Calculated properties

When a dilute solid solution of gold in copper held at 575 °C and +0.4 GPa is calculated with PBEsol barriers and modes in the five-frequency model (remark: positive pressure is hydrostatic tension), the common logarithm of the diffusion constant of the solute in cm²/sec is -13.86.
When a dilute solid solution of antimony in copper held at 345 °C and +0.4 GPa is calculated with PBEsol barriers and modes in the five-frequency model (remark: positive pressure is hydrostatic tension), the common logarithm of the diffusion constant of the solute in cm²/sec is -15.86.